Calculated properties

Within r²SCAN, EuSc2O4 (space group No. 227) is found to have an electron density of states mass of 1.3 m_e, an effective density of conduction states at 300 K of 3.7e+19 per cm³, a distance to the next conduction band of its spin of 0.00 eV, a hole mass of 32 m_e, a hole density of states mass of 42 m_e and an effective density of valence states at 300 K of 6.9e+21 per cm³.